Simulation summary

NaInTe2 (space group I4/mcm) by GW (G₀W₀@PBE) -> theoretical energy band gap 1.28 eV
Ge2Sb2O5 (space group P-3m1) by r2SCAN+rVV10 -> formation energy per atom -0.70 eV per atom
Ta2GeO2, two-dimensional structure by MS2 -> vacuum work function 5.13 eV
PbGe (space group P63mc) by r²SCAN -> density of states within about 0.2 eV of the Fermi energy 0.099 states/eV per atom, polycrystalline shear modulus in the Voigt-Reuss-Hill approximation 23.59 GPa, modulus of elasticity (Hill average) 59.73 GPa, elastic stiffness coefficient c11 76.09 GPa, elastic stiffness coefficient c12 27.55 GPa, elastic stiffness coefficient c13 22.25 GPa
AlInS3 (space group C2/m) by optB88-vdW -> conduction-band effective mass 0.16 m₀
Al2In3P5 (space group R3m) by PBE+D3(BJ) -> conduction-band effective mass 0.10 m₀
tetragonal perovskite barium metatitanate, -4.5% uniaxial strain along [001], other dimensions held by DFT-LDA -> hole effective mass mh* harmonically averaged over directions 1.143 m₀
Pt3La7 (space group P63mc) by r²SCAN -> density of states within about 0.4 eV of the Fermi energy 1.056 states/eV per atom
Ti3Nb3C4 (space group P3m1) by GGA-PBE (remark: doubtful: it includes the strain energy of another functional's geometry) -> formation energy per atom -0.57 eV per atom
RhHfGe (space group P-62m) by revTPSS -> density of states within about 0.2 eV of the Fermi energy 0.646 states/eV per atom
WReS4 (space group P-6m2), at 2 GPa by GGA-PBEsol -> density of states within about 0.2 eV of the Fermi energy 0.560 states/eV per atom
Mo4Ta3Ti (space group Cmm2), +1% biaxial strain in the (010) plane by r²SCAN -> cell volume per atom 16.7 Å^3/atom